First-principles data

compound  system  theory  remark  (+1/0) charge transition level above the VBM of Si0.25Ge0.75 [eV]
regular Si–Si bond with an extra H near the interface of SiO2 on Si0.25Ge0.75(001) at its own relaxed lattice constant  0.7 Å into the Si0.25Ge0.75 from interface 2  TASK  one site in one model; a metastable level in HSE06; the same calculation in HSE06 missed its lab check  0.26